Computed values

* beta-Si3N4 [#176], (0001)-oriented surface, 7.3-Å-thick slab: PET-MAD-S 1.6 (machine-learned potential) γ_surf 3.0 J/m2; vs experiment: Si3N4 (phase not stated): mean surface energy = 1.8 J/m² (clean powder surface)
* AuGaTe2 [P3m1], (11-20) surface, 4.4 Å film: PET-OMat-S (machine-learned potential) γ_surf 0.0 J/m2
* LaBa2TaO6 [#12], (010)-oriented surface, 12.1-Å-thick slab: DFT-PBEsol γ_surf 1.1 J/m2
* Co [#227], (001)-oriented surface, 4.3-Å-thick slab: MACE-MPA-0 (machine-learned potential) γ_surf 2.5 J/m2; vs experiment: Co (Fm-3m): mean surface energy = 2.282 J/m² (high temperature, near melting point)
* CsTlClI [#99], (110)-oriented surface, 14.1-Å-thick slab: PET-OMat-S (machine-learned potential) γ_surf 0.1 J/m2
* rutile GeO2 [P42/mnm], (101) surface, 9.7 Å film: PET-OMAD-S (machine-learned potential) γ_surf 1.6 J/m2
* VW2N3 [#38], (010)-oriented surface, 8.5-Å-thick slab: DFT-PBE γ_surf 2.1 J/m2
* η-AuSn4 [#68], (001)-oriented surface, 6.6-Å-thick slab: PET-OMat-S (machine-learned potential) γ_surf 0.4 J/m2